Computed values

HSE06+D3(BJ) gives S substituting for Se in InGa3Te3Se (P3m1) (1 in 4) a calculated largest spacing between adjacent energy levels near the Fermi level of 1.180 eV and a calculated HOMO-LUMO gap of 1.180 eV.

PBEsol gives Cu2 Ga1 Y2 (110) (Cmmm) (thickness t = 11.6 Å) a surface energy per unit area of 1.48 J m-2.